DFT results

amorphous gallium-zinc oxide (1:2 Ga:Zn), H that isn't a hydroxyl's at an O vacancy holding one H (charge 0; with one electron trapped on metals) by LAK on r²SCAN geometries (remark: not checked against measurements; a learned potential made the glass; such forms are almost never the stable ones; some sites may ionize in a larger cell; some sites aren't minima in HSE06) => ¹H A_iso, averaged over the 7 sites where it is bonded to 2 Zn 99 MHz
amorphous gallium-zinc oxide (1:5 Ga:Zn), H atom (neighbours Zn at 1.74 Å (which has 3 O), Zn at 1.80 Å (3 O), Ga at 2.15 Å (3 O); nearest O at 2.55 and 2.60 Å) at an O vacancy holding one H (charge 0; as H on metal; the missing O was bonded to 1 Ga and 2 Zn; nearest metals Ga at 1.6 Å, Zn at 1.9 Å, Zn at 1.9 Å, Zn at 2.9 Å and Ga at 3.2 Å) by HSE06 on r²SCAN geometries (remark: not checked against measurements; a learned potential made the glass; it may ionize in a larger cell; this form is never the stable one in HSE06) => ¹H isotropic hyperfine coupling constant 204 MHz, smallest-magnitude principal value of the ¹H hyperfine tensor 199 MHz, A_mid(¹H) (hyperfine principal value of intermediate magnitude) 200 MHz, strongest principal hyperfine coupling to the hydrogen-1 nucleus 214 MHz
amorphous InGaZnO4, H that isn't a hydroxyl's at an O vacancy holding one H (charge 0; with one electron trapped on metals) by r2SCAN meta-GGA (remark: not checked against measurements; a learned potential made the glass; such forms are almost never the stable ones; most sites may ionize in a larger cell; some sites aren't minima in HSE06; some sites ionize in HSE06; some sites have a separate and much higher structure than the next lower charge's) => mean value of the isotropic ¹H hyperfine parameter over 34 sites 78 MHz, isotropic part of the hydrogen-1 hyperfine tensor (lowest of 34 sites) 4.0 MHz, ¹H isotropic hyperfine parameter (upper end of the range over 34 sites) 278 MHz, ¹H isotropic HFCC std. dev. (1σ, 34 sites) 77 MHz, isotropic ¹H hyperfine coupling, mean over the 6 sites where it's bonded to 1 Ga and 1 Zn 80 MHz
amorphous In-Ga oxide (In:Ga = 1:5), H that isn't a hydroxyl's at an O vacancy holding one H (charge 0; with one electron trapped on metals) by r2SCAN meta-GGA (remark: not checked against measurements; a learned potential made the glass; such forms are almost never the stable ones; some sites may ionize in a larger cell; some sites aren't minima in HSE06; some sites have a separate and much higher structure than the next lower charge's) => isotropic ¹H hyperfine coupling, mean over the 9 sites where it's bonded to 1 In and 1 Ga 42 MHz
amorphous In-Ga-Zn-O (In:Ga:Zn = 1:1:2), H atom (neighbours Ga at 1.55 Å (which has 3 O), Zn at 2.01 Å (4 O); nearest O at 2.41 and 2.74 Å) at an O vacancy holding one H (charge 0; as H on metal; the missing O was bonded to 2 Ga and 1 Zn; nearest metals Ga at 1.5 Å, Zn at 2.0 Å, In at 3.0 Å, Zn at 3.2 Å and Zn at 3.3 Å) by r2SCAN meta-GGA (remark: not checked against measurements; a learned potential made the glass; this form is never the stable one in HSE06) => ¹H isotropic hyperfine coupling constant 15.4 MHz, smallest-magnitude principal value of the ¹H hyperfine tensor 13.9 MHz, A_mid(¹H) (hyperfine principal value of intermediate magnitude) 14.3 MHz, strongest principal hyperfine coupling to the hydrogen-1 nucleus 18.1 MHz
amorphous Ga-Zn oxide (Ga:Zn = 5:1), H atom (neighbours Ga at 1.62 Å (which has 4 O), Ga at 1.80 Å (3 O); nearest O at 2.52 and 2.63 Å) at an O vacancy holding one H (charge 0; as H on metal; the missing O was bonded to 3 Ga and 1 Zn; nearest metals Ga at 1.6 Å, Ga at 1.9 Å, Ga at 2.0 Å, Zn at 2.6 Å and Ga at 3.5 Å) by LAK on r²SCAN geometries (remark: not checked against measurements; a learned potential made the glass; this form is never the stable one in HSE06) => ¹H isotropic hyperfine coupling constant 113 MHz, smallest-magnitude principal value of the ¹H hyperfine tensor 104 MHz, A_mid(¹H) (hyperfine principal value of intermediate magnitude) 107 MHz, strongest principal hyperfine coupling to the hydrogen-1 nucleus 128 MHz
amorphous indium-zinc oxide (2:1 In:Zn), H atom (neighbours Zn at 1.73 Å (which has 4 O), In at 1.83 Å (4 O); nearest O at 2.24 and 2.63 Å) at an O vacancy with one H 2.6 Å away (charge 0; as H on metal; the missing O was bonded to 3 In and 1 Zn; the metals nearest to the vacant site are In at 1.8 Å, Zn at 1.9 Å, In at 2.2 Å, In at 2.7 Å and In at 3.4 Å) by LAK on r²SCAN geometries (remark: not checked against measurements; a learned potential made the glass; the structure isn't a minimum in HSE06; it may ionize in a larger cell; this form is never the stable one in HSE06) => ¹H isotropic hyperfine coupling constant 41.4 MHz, smallest-magnitude principal value of the ¹H hyperfine tensor 40.1 MHz, A_mid(¹H) (hyperfine principal value of intermediate magnitude) 40.4 MHz, strongest principal hyperfine coupling to the hydrogen-1 nucleus 43.6 MHz
amorphous indium-zinc oxide (1:3 In:Zn), H atom (neighbours Zn at 1.61 Å (which has 3 O), Zn at 1.66 Å (2 O); nearest O at 2.56 and 2.63 Å) at an O vacancy holding one H (charge 0; as H on metal; the missing O was bonded to 1 In and 3 Zn; nearest metals Zn at 1.6 Å, In at 2.1 Å, Zn at 2.1 Å, Zn at 2.1 Å and Zn at 3.1 Å) by HSE06 on r²SCAN geometries (remark: not checked against measurements; a learned potential made the glass; it may ionize in a larger cell; this form is never the stable one in HSE06) => ¹H isotropic hyperfine coupling constant 151 MHz, smallest-magnitude principal value of the ¹H hyperfine tensor 148 MHz, A_mid(¹H) (hyperfine principal value of intermediate magnitude) 150 MHz, strongest principal hyperfine coupling to the hydrogen-1 nucleus 155 MHz